DFT results

Within r2SCAN+rVV10, CrW2Se2S4 (R3m) is found to have a bulk modulus of 53 GPa.
Co2Fe3Sn(PO4)6 (P1) was studied in r2SCAN+U, where its nearest neighbours (P–O) equals 1.51 Å, its nearest neighbours (Fe–O) equals 1.91 Å, its nearest neighbours (Sn–O) equals 1.98 Å and its nearest neighbours (Co–O) equals 2.08 Å.
pyrochlore Nd2Sn2O7 was studied in DFT-r2SCAN, where its bulk over shear modulus equals 1.91, its longitudinal sound speed equals 6.58 km/s, its transverse sound speed equals 3.66 km/s, its mean sound speed equals 4.07 km/s, its Debye temperature equals 508 K and its minimum lattice thermal conductivity equals 1.4 W/(m K).
Within r2SCAN+rVV10, the 119Sn Mössbauer resonance in CdZnSn2Sb4 (I-4) is found to have a mean isomer shift against CaSnO3 or SnO2 of 1.97 mm/s.
Within r2SCAN+U, Ca2ZrMoO6 (P2_1/c) is found to have a quadrupole coupling size (Zr) of 24.1 MHz, a highest NQR line (Zr) of 6.89 MHz, a field gradient Vzz (Mo) of -12.7 ×10²¹ V/m², a field gradient's asymmetry (Mo) of 0.18, a quadrupole coupling size (Mo) of 6.77 MHz and a highest NQR line (Mo) of 2.02 MHz.
Ca3Mg2In4 (C2/m) was studied in DFT-r2SCAN, where its plasma frequency equals 2.93 eV, its rms Fermi velocity equals 5.38 ×10⁵ m/s, its resistivity times mean free path equals 32.4 ×10⁻¹⁶ Ω m², its lowest plasma frequency equals 2.54 eV, its highest plasma frequency equals 3.29 eV and its resistivity times mean free path along best axis equals 25.8 ×10⁻¹⁶ Ω m².
MgHf2Zr (P4mm) was studied in DFT-r2SCAN, where its width of hyperbolic range equals 0.00 eV and its mean interband ε2 from 800 to 2500 nm equals 39.
Within r2SCAN+rVV10, Tl3PaI2Br6 (C2/m) is found to have a nearest neighbours (Pa–Br) of 2.70 Å, a nearest neighbours (Tl–Br) of 3.31 Å and a nearest neighbours (Tl–I) of 3.34 Å.
Within DFT-r2SCAN, TiPd5Ag2 (I4/mmm) is found to have a field gradient Vzz (Ti) of -0.69 ×10²¹ V/m², a field gradient's asymmetry (Ti) of 0.00, a quadrupole coupling size (Ti) of 4.09 MHz, a highest NQR line (Ti) of 0.877 MHz, a field gradient Vzz (Ag) of -0.49 ×10²¹ V/m² and a field gradient's asymmetry (Ag) of 0.00.
NdBi3O4Br4 (Amm2) was studied in r2SCAN+rVV10, where its hole density of states mass equals 4.0 m_e, its effective density of valence states at 300 K equals 2e+20 per cm³ and its distance to the next valence band equals 0.08 eV.
Mn2Pd4InSn (R-3m) was studied in DFT-r2SCAN, where its elastic constant (C11) equals 217 GPa, its elastic constant (C12) equals 110 GPa, its elastic constant (C13) equals 89.5 GPa, its elastic constant (C33) equals 238 GPa, its elastic constant (C44) equals 32.2 GPa and its elastic constant (C14) equals -28.9 GPa.
Within DFT-r2SCAN, Ca2PbSnS4 (P2/m) is found to have a nearest neighbours (Ca–S) of 2.85 Å, a nearest neighbours (Sn–S) of 2.95 Å and a nearest neighbours (Pb–S) of 2.98 Å.
Within DFT-r2SCAN, Sc4FeCo (P4/mmm) is found to have a shear modulus of 39.8 GPa, a Young's modulus of 100 GPa, a Poisson ratio of 0.26, a density of 4.20 g/cm³, a hydrostatic bulk modulus of 68.9 GPa and a universal anisotropy index of 0.10.
Hf3Zr3MnTe2 (P-62m) was studied in DFT-r2SCAN, where its nearest neighbours (Zr–Mn) equals 2.63 Å and its nearest neighbours (Hf–Te) equals 2.99 Å.
Ba2AgZn5 (Cmcm) was studied in DFT-r2SCAN, where its resistivity times mean free path along worst axis equals 33.3 ×10⁻¹⁶ Ω m².
Within r2SCAN+U, Fe2InSnO6 (P1) is found to have a mean Bader basin volume (Fe) of 8.8 Å³, a mean Bader basin volume (In) of 11.8 Å³, a mean Bader basin volume (Sn) of 10.3 Å³ and a mean Bader basin volume (O) of 12.6 Å³.